First-principles data

amorphous In-Ga-Zn-O (In:Ga:Zn = 5:1:3), O atom (bonded to 2 In and 1 Ga; 2.85 Å from the defect) at interstitial H (charge -1; as H on metal; nearest metals In at 2.0 Å, In at 2.0 Å, Zn at 2.6 Å, Zn at 3.0 Å and Ga at 3.2 Å) by HSE06 on r2SCAN geometries (remark: such values missed their lab check; a learned potential made the glass; usually not the lowest form at this charge; the sign means little, as η is near 1) => quadrupole coupling C_Q of ¹⁷O 3.15 MHz
Pd2Al3 (P-3m1), O at a vacancy of Pd near Pd on Al's site, replacing one 1a Al atom by RPBE + defect scattering theory (remark: not checked against measurements; less reliable, as a host atom has left its site; probably only metastable against splitting into two defects) => residual resistivity in the dilute limit (averaged over directions) 34.9 μΩ cm per at.%
CH$_3$NH$_2$(ads) → CH$_3$(ads) + NH$_2$(ads) on Mo$_5$Si$_3$(110) with Si termination by harmonic transition-state theory on RPBE//rev-vdW-DF2 (remark: only an estimate, as no saddle converged) => log10 of the forward rate constant in s⁻¹ (200 °C) -0.8, log10 of the forward rate constant in s⁻¹ (300 °C) 1.7, log10 of the forward rate constant in s⁻¹ (400 °C) 3.5, log10 of the backward rate constant in s⁻¹ (300 °C, per site at unit coverages) -6.6, log10 of the reaction probability per collision from the gas (300 °C) -12.1
surface formed by adsorbing HCl on bare MgO(100) at an areal density of 8.5 nm⁻², 1.41 nm² cell by r2SCAN+rVV10 (remark: a rebuilt layer, which a real surface needn't reach) => shift of the vacuum level from the unmodified surface (against the potential deep in the slab) 1.86 eV
4H-SiC (P63mc), Pt on Si's site, 4H polytype, charge +2, on the Si site with 4 C at 1.89 to 1.90 Å, atom: Si with 4 C at 1.87 to 1.91 Å, 3.1 Å from the defect by HSE06 ΔSCF on r2SCAN geometries (remark: such values missed their lab check; the frozen core may make Si's shifts 10 to 20% too large) => core-level Si 2p binding-energy shift (relative to the same site in the perfect crystal) 0.81 eV, core-level Si 2p binding-energy shift (relative to the mean over Si's sites in the perfect crystal) 0.83 eV
cubic IrAl (Pm-3m, #221), Br bound to the Al vacancy, Br next to 8 Ir and 6 Al, including the vacancy's formation, Br taken from HBr with release of H2, removed Al referred to the pure element by PBEsol on rescaled r2SCAN geometries (remark: not checked against measurements; the real crystal is probably full of vacancies, unlike this ideal one) => solution energy (without zero-point energy) 6.49 eV, solution energy (with zero-point energy from r2SCAN) 6.49 eV
a-GeSe, reaction Ge-Ge + H2S → Ge-SH + H-Ge of one molecule with one Ge-Ge bond, at one 2.72 Å bond picked as typical, with the attacked Ge bonded to 2 Se and 1 Ge, and the leaving Ge to 2 Se and 2 Ge at angles of 114°, 115° and 127° to the bond by r2SCAN+rVV10 (remark: a learned potential made the glass; other bonds change too; includes a lasting rearrangement of the glass) => zero-point correction to the energy of the molecule beside the bond before it reacts (relative to the free gas and the empty glass) 0.07 eV, zero-point correction to the reaction energy (from the free gas and the empty glass) 0.04 eV
near-interface Ge dangling-bond defect backed by one Ge and two Si at SiO$_2$ on relaxed Si$_{0.5}$Ge$_{0.5}$(001), 0.9 Å into the Si0.5Ge0.5 from interface 1, total charge 0, reaction: Ge• + H2S → Ge-SH + H by LC-ωPBE (remark: one path at one site in one model; the released atom ends up bonded, not free; not checked against measurements) => forward barrier 1.08 eV, reverse barrier 0.61 eV, reaction energy (final less initial state) 0.47 eV